First-principles data

r2SCAN+rVV10 predicts that Ba2 Bi1 Pd6 Sb1 [C2/m] has a DOS at the Fermi level of 0.43 per eV per atom. r²SCAN predicts that Sr2Pt4CuSn3 [P-4m2] has a DOS at the Fermi level of 0.46 per eV per atom. r²SCAN gives Cu2 S4 Sb1 Zn1 [I-42m] a DOS at the Fermi level of 0.41 per eV per atom. r²SCAN predicts that Ba3 Cu1 Sn3 [C2/m] has a DOS at the Fermi level of 0.46 per eV per atom. r²SCAN gives Sr6Zn2Bi [Immm] a DOS at the Fermi level of 0.58 per eV per atom. r²SCAN gives Y6As2TeS3 [C2/m] a DOS at the Fermi level of 0.32 per eV per atom. r²SCAN predicts that ordered LaNi2Sb0.5As1.5 [P-4m2] has a DOS at the Fermi level of 0.44 per eV per atom. r²SCAN predicts that Sr2IrAu3Ge4 [P-4m2] has a DOS at the Fermi level of 0.48 per eV per atom. r²SCAN predicts that Cu1 Rh5 Ti4 [P4/mmm] has a DOS at the Fermi level of 0.69 per eV per atom. r²SCAN predicts that Ca1 La1 Pt10 Sb2 [R-3] has a DOS at the Fermi level of 0.67 per eV per atom. r²SCAN predicts that Ni3 P2 Zr1 [C2/m] has a DOS at the Fermi level of 0.48 per eV per atom. r2SCAN+rVV10 gives As3 Sr2 [Pnna] a DOS at the Fermi level of 0.25 per eV per atom. r²SCAN predicts that Ge6 La1 Sr2 [P6/mmm] has a DOS at the Fermi level of 0.41 per eV per atom. r²SCAN gives Ag2 Pd1 Y8 [C2/m] a DOS at the Fermi level of 0.85 per eV per atom. r²SCAN gives Cu4 Ni1 Sc5 [P4/mmm] a DOS at the Fermi level of 0.62 per eV per atom. r²SCAN predicts that Ag2Zn [I4/mmm] has a DOS at the Fermi level of 0.28 per eV per atom.